Simulation summary

According to DFT (r2SCAN), MgIr7 [Fm-3m] has a ΔHf of -0.15 eV atom⁻¹.
At the DFT-PBEsol level, ZrB [Cmcm] shows a shear modulus G of 130 GPa and an elastic modulus of 314 GPa.
At the DFT (r2SCAN) level, CePdSn [P-62m] shows a shear modulus G of 42 GPa and an elastic modulus of 110 GPa.
At the r²SCAN+rVV10 level, ScNi2Ga [Fm-3m] shows a ΔHf of -0.57 eV atom⁻¹.